{"compound": "monoclinic hafnium(IV) oxide", "system": "Al-Si pair (Al_{Hf}–Si_{Hf})", "method": "HSE06 hybrid DFT", "binding energy of the complex (Fermi level in the middle of the gap, energy cost of separating the pair) [eV]": 0.85, "binding energy of the complex (neutral pair from neutral constituents, energy cost of separating the pair) [eV]": 1.00}